Crystal, Case, Method, Remark, Equilibrium charge state for EF = E_VBM of a-In3GaZn2O8 [e], "q(EF = E_CBM), a-In3GaZn2O8 [e]"
interstitial O near the interface of amorphous HfO2 on amorphous In3GaZn2O8, "4.3 Å into the amorphous In3GaZn2O8 from interface 2, bonded to 2 In + 2 Zn at charge +2, bonded to 3 In + 1 Zn at charge -2", DFT (r2SCAN), one site in one model; shallow levels aren't counted; includes a wider rearrangement of the stack; the defect moves or rebonds away from this site; its depth differs with its charge, 2, -2